First-principles data

With rVV10, we obtain for Ag2Ga2STe3 (P3m1) a lowest zone-center optical phonon frequency (negative if imaginary) of -43.81 cm⁻¹.